Computed values

Compound & Space group & Method & Density of states within about 0.2 eV of the Fermi level [states/eV per atom] & Mean Fermi velocity [10⁵ m/s] \\
\hline
ScPtAgZn & F-43m & r2SCAN+rVV10+SOC & 0.472 & 6.412 \\